{"compound": "hexagonal La2Pd2SiAs", "space_group": "P-6m2, No. 187", "system": "(11-20) slab, 8.6 Å thick layer", "method": "GGA-PBEsol", "density of electronic states g(E) within roughly 0.2 eV on either side of the Fermi level [states/eV per atom]": 0.721}
{"compound": "monoclinic Ag3Cu4", "space_group": "Cm, No. 8", "method": "r2SCAN+D3(BJ)-ATM+SOC", "density of electronic states g(E) within roughly 0.2 eV on either side of the Fermi level [states/eV per atom]": 0.252}
{"compound": "rock salt YSb", "space_group": "Fm-3m, No. 225", "system": "(001) slab, 12.2 Å thick layer", "method": "r²SCAN", "density of electronic states g(E) within roughly 0.2 eV on either side of the Fermi level [states/eV per atom]": 0.072}
{"compound": "monoclinic Ga7Al3", "space_group": "C2/m, No. 12", "system": "(100) slab, 22.2 Å thick layer", "method": "HSE12s", "remark": "doubtful", "density of electronic states g(E) within roughly 0.2 eV on either side of the Fermi level [states/eV per atom]": 0.315}